DFT results

CuGeAs2 (I-42d); r2SCAN; E_f -0.02 eV/atom
L12 NbZn3, (1 1 1)-oriented surface; r2SCAN+rVV10; surface energy per unit area 2.34 J m-2